Simulation summary

Formula; Symmetry; Case; Method; Distance between Mo and its nearest neighbor S in the -1 charge state [Å]; Displacement of Mo from the lattice site in charge state -1 [Å]
cubic ordered ZnSe₀.₂₅S₀.₇₅; P4̄3m; Mo_Zn center, atomically ordered alloy; DD-RSH-CAM; 2.48; 0.42